Simulation summary

Q: What does HSE06 give for AlGa3O6 (aluminum gallium oxide) (space group Pc, #7)?
A: The Ga2O3–Al2O3 mixing energy (Pbcn endmembers as reference) is 3.175 meV per atom.

Task: estimate the WC result for Al5Ga3O12 (aluminum gallium oxide) (space group P1, #1) (remark: doubtful: it includes the strain energy of another functional's geometry).
Answer: Ga2O3–Al2O3 mixing energy (Pbcn endmembers as reference) -0.521 meV per atom